Simulation summary

- Zr-Ti-Cd-In compound ZrTi2CdIn2 (I4/mmm, tetragonal): r2SCAN meta-GGA average DOS within approximately ±0.4 eV of the Fermi level 0.824 states/eV per atom